{"formula": "niobium tetrachloride (NbCl4)", "sg": "C2/m, monoclinic", "case": "free holes", "xc": "r2SCAN+SOC", "remark": "The undoped crystal's own electrons and holes change the coefficient by 10 μV/K or more up to 10¹⁹ per cm³ at 900 K, and the second set's often at heavier doping and lower temperature too. Those values, of which some even have their sign reversed, hang on the gap, and on giving electrons and holes the same relaxation time. r2SCAN usually makes a gap too narrow. HSE06 gives these bands a gap of 2.02 eV; The holes are so heavy that they may hop rather than move in bands, which the calculation assumes", "highest power factor over relaxation time (300 K) [×10¹⁰ W/(m K² s)]": 1.6, "highest power factor over relaxation time (600 K) [×10¹⁰ W/(m K² s)]": 0.85, "highest power factor over relaxation time (900 K) [×10¹⁰ W/(m K² s)]": 0.57}
{"formula": "Be2SnSiAs4", "sg": "I-4, tetragonal", "case": "free holes", "xc": "r2SCAN+SOC", "remark": "The undoped crystal's own electrons and holes change the coefficient by 10 μV/K or more up to 10¹⁸ per cm³ at 900 K, and the second set's often at heavier doping and lower temperature too. Those values hang on the gap, and on giving electrons and holes the same relaxation time. r2SCAN usually makes a gap too narrow. HSE06 gives these bands a gap of 1.20 eV", "highest power factor over relaxation time (300 K) [×10¹⁰ W/(m K² s)]": 7.3, "highest power factor over relaxation time (600 K) [×10¹⁰ W/(m K² s)]": 28, "highest power factor over relaxation time (900 K) [×10¹⁰ W/(m K² s)]": 57}